Simulation summary

- AgCo(SeO₃)₂ (P2₁/c): r²SCAN+U highest magnetic moment on any atom 2.56 μ_B, saturation magnetization 0.19 T, lowest energy among non-FM spin configurations, referenced to FM -42 meV per magnetic atom